## TaHfRu6 (P4/mmm)
r²SCAN results
volumetric mass density: 13.54 g cm⁻³
mean nearest-neighbor separation: 2.727 Å
lattice constant a: 3.897 Å
c-axis lattice parameter: 7.800 Å
average of the 12 shortest interatomic distances from the Hf site: 2.783 Å

## CoP2O6 (P-31m, trigonal), same cell size and shape as CoAs2O6
PET-OMat-S (machine-learned potential) results
remark: without LO-TO splitting
top zone-centre optical mode: 760 1/cm

## CaInSeS (R3m)
HSE results
frequency of the lowest Γ-point optical mode (negative values denote imaginary frequencies): 70.89 1/cm

## La2Bi (I4/mmm)
rMS-RPBEl results
average volume per atom: 34.0 A^3/atom

## CrWSi2C4 (P3m1, trigonal), same cell size and shape as WMoSi2C4
HISS results
DOS near E_F (about ±0.2 eV): 0.159 states/eV per atom
spin polarisation in the vicinity of the Fermi level: 64.28 %
maximum site-projected spin moment: 2.508 μB

## ZnCa2Sr (P4/mmm, tetragonal)
PET-OMat-S (machine-learned potential) results
single-crystal elastic constant C44: 12.83 GPa
Hill-averaged Poisson ratio: 0.228
longitudinal sound speed in the polycrystalline material: 3.623 km s⁻¹
v_t (polycrystal): 2.151 km s⁻¹
Debye temperature derived from elastic moduli: 214.7 K

## Au2RbCs3P2 (Pm, monoclinic), +1.5% biaxial strain parallel to (001)
r²SCAN+SOC results
average volume per atom: 34.7 A^3/atom

## IrPtBaGe2 (I-4m2, tetragonal)
HSE03+SOC results
computed bandgap: 0.00 eV